Calculated properties

Calculations on Sc3Rh2PdGa3 [P-62m] with r2SCAN+SOC (remark: doubtful: it includes the strain energy of another functional's geometry) yield a heat of formation of -0.9 eV atom⁻¹.